crystal & space group & system & method & median free path (heat carriers) [nm] & median speed (heat carriers) [km/s] & median lifetime (heat carriers) [ps] \\
\hline
2H-molybdenum(IV) sulfide & P63/mmc, No. 194 & T/K = 300 & r²SCAN+rVV10 & 160 & 3.8 & 30 \\
Cs3Ga2F9 & P63/mmc & at 300 K & r²SCAN & 6.2 & 1.5 & 3.9 \\